- amorphous HfO$_{2}$ film surface with an areal OH density of 6.7/nm², reaction [C5H13O2Si]* + MoCl5 → Cl* + [C5H13O2Si]MoCl4* at a full inhibitor layer of trimethoxy(propyl)silane (bound by Si(nPr)(OMe)3 + H* → SiC5H13O2* + CH4O; 2.5 per nm²), supercell area of 1.19 nm²: optB88-vdW//r²SCAN+rVV10 (remark: not checked against measurements; its electronic state is in doubt; one patch of a glass that a learned potential made) ΔE, separated reactants → adsorbed products 0.39 eV
- bare TiN(100), reaction Ru(EtCp)2 → C14H17Ru* + H* (by C-H scission, on the surface's metal atoms; Ru(EtCp)2 = bis(ethylcyclopentadienyl)ruthenium) at a full inhibitor layer of butanoic acid (bound by nPrCOOH → C4H7O2* + ½ H2; 5.6 per nm²), 1.78 nm² cell, gas at 10 Pa: transition-state theory on rev-vdW-DF2//r²SCAN+rVV10 (remark: not checked against measurements; from a constrained structure, not a true saddle; the final products' energy is unknown; with estimated vibrations) log10(net TOF / s⁻¹) at 150 °C, without competing reactions -51.8, log10(net TOF / s⁻¹) at 250 °C, without competing reactions -42.1, log10(net TOF / s⁻¹) at 350 °C, without competing reactions -35.5
- amorphous SiO2 with 4.1 F per nm², reaction F* + Hf(MeCp)2Me(OMe) → Me* + Hf(MeCp)2F(OMe) (Hf(MeCp)2Me(OMe) = methoxo(methyl)bis(methylcyclopentadienyl)hafnium), 1.45 nm² cell, gas at 10 Pa: transition-state theory on rev-vdW-DF2//r²SCAN+rVV10 (remark: this method missed its lab check on sticking probabilities; a lower path may exist; one patch of a glass that a learned potential made; the adsorbed molecule has a nearly broken bond; the slab has a lower form; with estimated vibrations) log10(net TOF / s⁻¹) at 150 °C, without competing reactions -11.5, log10(net TOF / s⁻¹) at 250 °C, without competing reactions -10.2, log10(net TOF / s⁻¹) at 350 °C, without competing reactions -9.3, log10(net TOF / s⁻¹) at 450 °C, without competing reactions -8.6